DFT results

tetragonal Ta2W3 (space group I4/mmm, no. 139) by GGA-PBEsol → D(E) averaged from about 0.2 eV below to about 0.2 eV above EF 0.493 states/eV per atom, polycrystalline shear modulus in the Voigt-Reuss-Hill approximation 113.8 GPa, Young's modulus (Voigt–Reuss–Hill average) 300.2 GPa, C11 459.3 GPa, C12 180.0 GPa, C13 191.1 GPa; vs measured: Ta0.4W0.6 (alloy, Im-3m): Young's modulus 290 GPa (polycrystal, powder metallurgy, read from smoothed curve)
trigonal Ni2Al3 (space group P-3m1, no. 164), with the lattice vectors of Rh2Al3 by r²SCAN → D(E) averaged from about 0.2 eV below to about 0.2 eV above EF 0.257 states/eV per atom, polycrystalline shear modulus in the Voigt-Reuss-Hill approximation 72.57 GPa, Young's modulus (Voigt–Reuss–Hill average) 168.0 GPa, C11 175.7 GPa, C12 39.07 GPa, C13 30.27 GPa; vs measured: unstrained Ni2Al3 (P-3m1): Young's modulus 224 GPa